Simulation summary

crystal	symmetry	system	method	calculated band gap [eV]
KAg2SbSe4	No. 121	(100) plane strained biaxially by +1%	DFT-HSE06	1.14
CuGeSb	No. 198	-	TPSS	0.00